DFT results

Ga4Al3SbAs6 (space group R3m)
functional: hybrid DFT (HSE06)
formation energy: -0.5 eV per atom

Pd7PbSb2 (space group No. 69)
functional: r2SCAN+SOC
remark: doubtful: it includes the strain energy of another functional's geometry
formation energy: -0.4 eV per atom

W6InSn (space group No. 200)
functional: hybrid DFT (HSE06)
remark: doubtful: it includes the strain energy of another functional's geometry
formation energy: 0.4 eV per atom

Hf2Co3Ni4 (space group No. 12)
functional: optPBE-vdW
remark: doubtful: it includes the strain energy of another functional's geometry
formation energy: -0.4 eV per atom

TiCo2Si6 (space group No. 164)
functional: vdW-DF-C09
remark: doubtful: it includes the strain energy of another functional's geometry
formation energy: -0.4 eV per atom

Sr5Ca (space group No. 123)
functional: WC
formation energy: 0.0 eV per atom

C4H7I2NTe2 (space group No. 9)
functional: SevenNet-l3i5 (machine-learned potential)
formation energy: -0.1 eV per atom

RaPdCl6 (space group No. 166)
functional: DFT (PBEsol)
formation energy: -1.2 eV per atom

In3Ga3N2As4 (space group No. 156)
functional: DFT (r2SCAN)
formation energy: -0.2 eV per atom

Ta2Nb4As3Bi3 (space group No. 8)
functional: hybrid DFT (HSE06)
remark: doubtful: it includes the strain energy of another functional's geometry
formation energy: -0.2 eV per atom

Zr2Ti2Cr3N7 (space group No. 160)
functional: PET-OMat-S (machine-learned potential)
formation energy: -1.2 eV per atom

spinel Co3Se4 (space group No. 227)
functional: BEEF-vdW
formation energy: -0.2 eV per atom
measured: Co0.75Se (alloy, γ): formation enthalpy -54.5 kJ/mol, or -0.323 eV/atom (298.15 K, recalculated from 700 K with estimated heat capacity, electrochemical cell EMF)